DFT results

When a neutral Al-on-In antisite (Al_In) in orthorhombic In2Al2P3As [Fmm2, no. 42] (32-atom cell) is calculated with r2SCAN, the mean outward relaxation of the nearest neighbours around the defect is -0.138 Å and the greatest distance moved by any host atom is 0.146 Å.
We ran r2SCAN on a neutral In-on-Ir antisite (In_Ir) (4-fold site) in tetragonal Sr-Ir-In compound SrIr2In2 [P4/nmm, no. 129] (30-atom cell) and found that its mean outward relaxation of the nearest neighbours around the defect is 0.163 Å and its greatest distance moved by any host atom is 0.284 Å.
We ran r2SCAN on a neutral La vacancy (V_La) in tetragonal lanthanum ruthenium germanide (LaRuGe3) [I4mm, no. 107] (25-atom cell) and found that its mean outward relaxation of the nearest neighbours around the defect is -0.036 Å and its greatest distance moved by any host atom is 0.118 Å.
When a neutral Sb vacancy (V_Sb) in hexagonal lanthanum lead antimonide (La5Pb3Sb) [P6_3/mcm, no. 193] (36-atom cell) is calculated with r2SCAN, the mean outward relaxation of the nearest neighbours around the defect is 0.016 Å and the greatest distance moved by any host atom is 0.197 Å.
When a neutral Pt vacancy (V_Pt) in cubic Pt-In-Ga compound Pt3In8Ga [Pm-3m, no. 221] (24-atom cell) is calculated with r2SCAN, the mean outward relaxation of the nearest neighbours around the defect is -0.051 Å and the greatest distance moved by any host atom is 0.051 Å.
We ran PBEsol on a neutral Fe vacancy (4-fold site) in MgFe6P4 [P-6m2] (33-atom cell) and found that its mean outward relaxation of the nearest neighbours around the defect is 0.017 Å and its greatest distance moved by any host atom is 0.099 Å.
When a neutral Na-on-K antisite (6-fold site) in K3NaP2O6F2 [P-3m1] (42-atom cell) is calculated with r2SCAN, the mean outward relaxation of the nearest neighbours around the defect is -0.236 Å and the greatest distance moved by any host atom is 0.283 Å.
We ran r2SCAN on a neutral Au vacancy (5-fold site) in La2Au3AgAl4 [P-4m2] (30-atom cell) and found that its mean outward relaxation of the nearest neighbours around the defect is -0.036 Å and its greatest distance moved by any host atom is 0.068 Å.
We ran r2SCAN on a neutral Cd vacancy (V_Cd) (site 2 of 2) in monoclinic cadmium hafnium tin oxide (Cd4HfSnO8) [P2/m, no. 10] (28-atom cell) and found that its mean outward relaxation of the nearest neighbours around the defect is 0.133 Å and its greatest distance moved by any host atom is 0.797 Å.
We ran r2SCAN on a neutral Ge vacancy (site 7 of 12) in SnGe12Si [R3m] (42-atom cell) and found that its mean outward relaxation of the nearest neighbours around the defect is -0.279 Å and its greatest distance moved by any host atom is 0.316 Å.
When a neutral Sb vacancy (site 2 of 2) in La5PSb4 [I4/mmm] (30-atom cell) is calculated with r2SCAN, the mean outward relaxation of the nearest neighbours around the defect is 0.056 Å and the greatest distance moved by any host atom is 0.142 Å.
We ran r2SCAN on a neutral Nb-on-Rh antisite (Nb_Rh) (site 2 of 2) in tetragonal Hf-Nb-Rh compound HfNbRh6 [P4/mmm, no. 123] (32-atom cell) and found that its mean outward relaxation of the nearest neighbours around the defect is 0.028 Å and its greatest distance moved by any host atom is 0.176 Å.